Simulation summary

Calculations on Hf2CrGa3 (Pbcm, No. 57) with PBE yield a largest local magnetic moment (spin contribution) of 2.090 μB.
With PBE, we obtain for VCoAs (Pnma) a largest local magnetic moment (spin contribution) of 1.110 μB.
With PBE+U, we obtain for NaEu2AlP3 (C2/m, No. 12) a largest local magnetic moment (spin contribution) of 6.730 μB.
With LDA, we obtain for TiReTe4 (P-6m2, No. 187) (remark: doubtful) a largest local magnetic moment (spin contribution) of 0.000 μB.
Calculations on La2TiBiO6 (R3, No. 146) with PBEsol yield a largest local magnetic moment (spin contribution) of 0.107 μB.
Calculations on Zr3MnO8 (Fmm2) with PBE+U yield a largest local magnetic moment (spin contribution) of 3.190 μB.
With HSE06, we obtain for Li4MnCo3O8 (R-3m, No. 166) (biaxial ε∥ = -2%, (0001) plane) a largest local magnetic moment (spin contribution) of 1.920 μB.
Calculations on K4MnAuO5 (Cmcm, No. 63) with PBE+U yield a largest local magnetic moment (spin contribution) of 3.770 μB.
Calculations on Cu2MnHfS4 (I-42m) with PBE (remark: not the ground state) yield a largest local magnetic moment (spin contribution) of 4.263 μB.
Calculations on NaMnVF6 (P42nm) (+1% biaxial strain in the (001) plane) with LAK yield a largest local magnetic moment (spin contribution) of 4.603 μB.
Calculations on Cs2Cr4O9 (P42/m) with PBE+U yield a largest local magnetic moment (spin contribution) of 2.130 μB.
With LDA, we obtain for AuMnAs (P4/nmm, No. 129) (remark: not the ground state) a largest local magnetic moment (spin contribution) of 3.351 μB.